r2SCAN gives TaNbCo [No. 127] (1 + 1 superlattice) a density ρ of 12.00 g/cm^3, a mean NN distance of 2.563 angstrom, a length of lattice vector a of 6.072 angstrom, a c-axis length of 4.994 angstrom, a Ta–neighbour distance averaged over the 15 closest atoms of 2.970 angstrom and a Nb–neighbour distance averaged over the 15 closest atoms of 2.975 angstrom.
r2SCAN gives Zr4Mn [No. 87] a calculated band gap of 0.00 eV.